DFT results

Crystal; Symmetry; Method; Remark; Result
CaPbN2; #122; r2SCAN; doubtful; "one-third of the trace of the high-frequency dielectric tensor 7.542; long-wavelength index of refraction (isotropic average) 2.746"
AgRuGa; Pmmm; LDA (VWN); doubtful; mean carrier speed at the Fermi energy 5.127 10⁵ m/s